Computed values

- KOs₂O₆ (space group Fd-3m, cubic): r²SCAN PDOS(E_F) of osmium 5d orbitals per eV per atom of Os 0.57, PDOS(E_F) of oxygen 2p orbitals per eV per atom of O 0.18